| Formula | Symmetry | Functional | Remark | Result |
|---|---|---|---|---|
| tetragonal Sr2PtAu | P4/mmm | WC | - | E_f -0.71 eV/atom |
| monoclinic InGa3P3Sb | Pm | DFT (r2SCAN) | doubtful: the gap is so narrow that the bands may be inverted | conduction-band effective mass 0.08 m_e |